Calculations on the reaction SiI2OC(CH3)(CHC(CH3)(O))* ⟶ acac* + SiI2* on a NiSi(010) slab terminated by Ni and Si (cell axes ordered b < a < c) (acac: acetylacetonate) with harmonic transition-state theory on rev-vdW-DF2 (remark: this method missed its lab check on barriers; the saddle has no imaginary mode on a rigid slab; the barrier may be too low, as DFT didn't follow the whole path) yield a log10(k_1/s⁻¹), forward step, T = 200 °C of 4.0, a log10(k_1/s⁻¹), forward step, T = 300 °C of 5.5, a log10(k_1/s⁻¹), forward step, T = 400 °C of 6.6 and a log10 of the reverse reaction rate per site in s⁻¹ at unit coverages and 300 °C of -1.3.

With harmonic transition-state theory on r2SCAN+rVV10//rev-vdW-DF2, we obtain for the dissociation of adsorbed HCOOH into adsorbed CHOH and O on I-precovered Mo(321) (5.4 I atoms per nm²) (surface cell area 1.11 nm²) (remark: the same calculation in rev-vdW-DF2 missed its lab check on clean surfaces' barriers; the layer rearranges into a higher form than its reference, and a lower one may exist) a log10(k_1/s⁻¹), forward step, T = 200 °C of 10.1, a log10(k_1/s⁻¹), forward step, T = 300 °C of 10.6, a log10(k_1/s⁻¹), forward step, T = 400 °C of 10.9 and a log10 of the reverse reaction rate per site in s⁻¹ at unit coverages and 300 °C of 1.2.

Calculations on decomposition of SiHCl3* to SiCl3* + H* on Ru/Si-terminated RuSi(110) in the CsCl structure type, preloaded with 7.2 Cl/nm² (surface cell area 0.97 nm²) with harmonic transition-state theory on rev-vdW-DF2 (remark: this method missed its lab check on clean surfaces' barriers; the layer rearranges into a higher form than its reference, and a lower one may exist; a lower path may have been missed; DFT didn't follow the whole path; may be too fast, as any rise to the separated fragments isn't counted) yield a log10(k_1/s⁻¹), forward step, T = 200 °C of 1.9, a log10(k_1/s⁻¹), forward step, T = 300 °C of 3.6, a log10(k_1/s⁻¹), forward step, T = 400 °C of 4.8 and a log10 of the reactive sticking probability at 300 °C, assuming no blocking by the layer of -9.4.

Calculations on the reaction Al(acac)I2* → AlI2* + acac* on Al-terminated NiAl(100) (acac: acetylacetonate) with harmonic transition-state theory on optB88-vdW//rev-vdW-DF2 (remark: the same calculation in rev-vdW-DF2 missed its lab check on barriers; a lower path, on which other bonds change too, may exist; only an estimate, as no saddle converged) yield a log10(k_1/s⁻¹), forward step, T = 200 °C of 5.0, a log10(k_1/s⁻¹), forward step, T = 300 °C of 6.5, a log10(k_1/s⁻¹), forward step, T = 400 °C of 7.5 and a reactive sticking coefficient at 300 °C (log10) of 0.0.

With harmonic transition-state theory on r2SCAN+rVV10//rev-vdW-DF2, we obtain for SiH(CH3)3* → Si(CH3)3* + H* on Ir(111) precovered with 7.8 CH3/nm² (surface cell area 1.03 nm²) (remark: the same calculation in rev-vdW-DF2 missed its lab check on clean surfaces' barriers; the barrier may be too high, as the path starts above the reactants' lowest state; the layer rearranges into a higher form than its reference, and a lower one may exist; may be too fast, as any rise to the separated fragments isn't counted) a log10(k_1/s⁻¹), forward step, T = 200 °C of -3.2, a log10(k_1/s⁻¹), forward step, T = 300 °C of -1.0, a log10(k_1/s⁻¹), forward step, T = 400 °C of 0.5 and a log10 of the reactive sticking probability at 300 °C, assuming no blocking by the layer of -13.6.

With harmonic transition-state theory on r2SCAN+rVV10//rev-vdW-DF2, we obtain for the reaction Si2H6* → SiH3SiH2* + H* on Si-terminated IrSi(011) (axes b < a < c) precovered with 4.4 PF3 per nm² (1.57 nm² cell) (remark: the same calculation in rev-vdW-DF2 missed its lab check on clean surfaces' barriers; the saddle has no imaginary mode on a rigid slab) a log10(k_1/s⁻¹), forward step, T = 200 °C of 10.4, a log10(k_1/s⁻¹), forward step, T = 300 °C of 10.4 and a log10(k_1/s⁻¹), forward step, T = 400 °C of 10.4.

Calculations on CH3CH(CH2)NCHCNC(CH3)CH3* → CH3CH(CH)NCHCNC(CH3)CH3* + H* on Co/Si-terminated CoSi2(110) with harmonic transition-state theory on rev-vdW-DF2 (remark: this method missed its lab check on barriers) yield a log10(k_1/s⁻¹), forward step, T = 200 °C of 9.0, a log10(k_1/s⁻¹), forward step, T = 300 °C of 9.7, a log10(k_1/s⁻¹), forward step, T = 400 °C of 10.3 and a log10 of the reverse reaction rate per site in s⁻¹ at unit coverages and 300 °C of 9.8.

Calculations on HCHO* → CH2* + O* on Ru(0001) precovered with 2.9 CH2CHCH2/nm² (surface cell area 1.02 nm²) with harmonic transition-state theory on optB88-vdW//rev-vdW-DF2 (remark: the same calculation in rev-vdW-DF2 missed its lab check on clean surfaces' barriers) yield a log10(k_1/s⁻¹), forward step, T = 200 °C of 5.6, a log10(k_1/s⁻¹), forward step, T = 300 °C of 7.0, a log10(k_1/s⁻¹), forward step, T = 400 °C of 8.0 and a log10 of the reverse reaction rate per site in s⁻¹ at unit coverages and 300 °C of -2.4.

Calculations on the reaction Rh(CH2CHCH2)(CO)2* → Rh(CH2CHCH2)(CO)* + CO* on Si-terminated MnP-type RhSi(011) (axes b < a < c) precovered with 7.6 CH3 per nm² (1.58 nm² cell) with harmonic transition-state theory on r2SCAN+rVV10//rev-vdW-DF2 (remark: the same calculation in rev-vdW-DF2 missed its lab check on clean surfaces' barriers; the layer rearranges into a higher form than its reference, and a lower one may exist; the barrier may be far too high, as the path may not begin at the reactant's lowest pose; the search may have missed a lower arrangement of the layer; may be too fast, as any rise to the separated fragments isn't counted) yield a log10(k_1/s⁻¹), forward step, T = 200 °C of 4.0, a log10(k_1/s⁻¹), forward step, T = 300 °C of 5.6 and a log10(k_1/s⁻¹), forward step, T = 400 °C of 6.8.

Calculations on the reaction Al(Me-amd)Cl* → AlCl* + Me-amd* on Al/Cu-terminated η2-CuAl(001) (axes b < c < a) (Me-amd: N,N'-dimethylacetamidinate) with harmonic transition-state theory on rev-vdW-DF2 (remark: this method missed its lab check on barriers; the saddle has no imaginary mode on a rigid slab) yield a log10(k_1/s⁻¹), forward step, T = 200 °C of 3.1, a log10(k_1/s⁻¹), forward step, T = 300 °C of 5.0, a log10(k_1/s⁻¹), forward step, T = 400 °C of 6.3 and a log10 of the reverse reaction rate per site in s⁻¹ at unit coverages and 300 °C of 8.0.

With harmonic transition-state theory on rev-vdW-DF2, we obtain for the MoSi2(112) surface reaction Si2Cl6* → SiCl2SiCl3* + Cl* (tetragonal structure, Si-terminated slab, 6.5 at./nm² of preadsorbed Cl) (surface cell area 1.24 nm²) (remark: this method missed its lab check on clean surfaces' barriers; the surface itself rearranges; the saddle has no imaginary mode on a rigid slab; the layer rearranges into a higher form than its reference, and a lower one may exist; may include a further rebuilding of the surface; the barrier may be too low, as DFT didn't follow the whole path; may be too fast, as any rise to the separated fragments isn't counted) a log10(k_1/s⁻¹), forward step, T = 200 °C of -6.1, a log10(k_1/s⁻¹), forward step, T = 300 °C of -2.8 and a log10(k_1/s⁻¹), forward step, T = 400 °C of -0.4.

Calculations on the elementary step ZrCl4(ads) + AlCl2(ads) → AlCl3(ads) + ZrCl3(ads) on Al-terminated D0_23 ZrAl3(110) with harmonic transition-state theory on RPBE//rev-vdW-DF2 (remark: close to its periodic image, so may depend on the cell's size) yield a log10 k_fwd (s⁻¹ per site, unit coverages) at 200 °C of 5.2, a log10 k_fwd (s⁻¹ per site, unit coverages) at 300 °C of 6.5, a log10 k_fwd (s⁻¹ per site, unit coverages) at 400 °C of 7.4 and a log10 of the reverse reaction rate per site in s⁻¹ at unit coverages and 300 °C of 10.0.

Calculations on the reaction AlH(CH3)2* → AlH(CH3)* + CH3* on Al-terminated θ-CuAl2(001) precovered with 3.8 (Cp) per nm² (surface cell area 1.83 nm²) with harmonic transition-state theory on rev-vdW-DF2 (remark: this method missed its lab check on clean surfaces' barriers; the surface itself rearranges; an adsorbed state may be short-lived; the barrier may be far too high, as the path may not begin at the reactant's lowest pose; the saddle has no imaginary mode on a rigid slab; the layer rearranges into a higher form than its reference, and a lower one may exist; the search may have missed a lower arrangement of the layer) yield a log10(k_1/s⁻¹), forward step, T = 200 °C of -3.6, a log10(k_1/s⁻¹), forward step, T = 300 °C of -1.1, a log10(k_1/s⁻¹), forward step, T = 400 °C of 0.6 and a log10 of the reverse reaction rate per site in s⁻¹ at unit coverages and 300 °C of 9.1.

With harmonic transition-state theory on RPBE//rev-vdW-DF2, we obtain for the reaction Hf(N(CH3)2)(NH3)(Cp)* → Hf(N(CH3)2)(Cp)* + NH3* on Hf/N-terminated HfN(100) a log10(k_1/s⁻¹), forward step, T = 200 °C of 11.0, a log10(k_1/s⁻¹), forward step, T = 300 °C of 11.4, a log10(k_1/s⁻¹), forward step, T = 400 °C of 11.7 and a log10 of the reverse reaction rate per site in s⁻¹ at unit coverages and 300 °C of 1.1.

With harmonic transition-state theory on rev-vdW-DF2, we obtain for *AlH2(CH3) → *AlH(CH3) + *H on Ni2Al3(10-11) (Al-terminated) (remark: this method missed its lab check on barriers) a log10(k_1/s⁻¹), forward step, T = 200 °C of 10.3, a log10(k_1/s⁻¹), forward step, T = 300 °C of 10.8, a log10(k_1/s⁻¹), forward step, T = 400 °C of 11.2, a log10 of the reverse reaction rate per site in s⁻¹ at unit coverages and 300 °C of 9.9 and a reactive sticking coefficient at 300 °C (log10) of 0.0.

Calculations on the surface reaction cyclo[C(CO)CHCHCHCH](ads) → cyclo[C(CO)CCHCHCH](ads) + H(ads) on Pt(111) with harmonic transition-state theory on RPBE//rev-vdW-DF2 yield a log10(k_1/s⁻¹), forward step, T = 200 °C of 1.7, a log10(k_1/s⁻¹), forward step, T = 300 °C of 3.8, a log10(k_1/s⁻¹), forward step, T = 400 °C of 5.4, a log10 of the reverse reaction rate per site in s⁻¹ at unit coverages and 300 °C of 6.5 and a reactive sticking coefficient at 300 °C (log10) of -3.4.